r2SCAN+rVV10 gives a free-standing (111) film of 6 cation layers cut from polar orthorhombic (Pca21) Hf0.5Zr0.5O2 (polar axis c, Hf and Zr in alternate planes, bare) (remark: not checked against measurements; includes the effect of the field from its faces' net charge) an excess stress per surface in the direction of the 7.14 Å cell edge (positive values tensile) of 2.62 N/m, an excess stress per surface transverse to the 7.14 Å cell edge (positive values tensile) of 2.71 N/m and a magnitude of the excess shear stress per face along the 7.14 Å cell edge of 0.33 N/m.